crystal, case, functional, remark, stable charge with the Fermi level at the VBM of bixbyite In2O3 [e], stable charge with the Fermi level at the CBM of bixbyite In2O3 [e]
oxygen vacancy complexed with nitrogen in the vicinity of the interface of amorphous Al₂O₃ with bixbyite-type In₂O₃(001), 4.7 Å into the bixbyite In2O3 from interface 1, r²SCAN, one site in one model; shallow levels aren't counted, 2, -1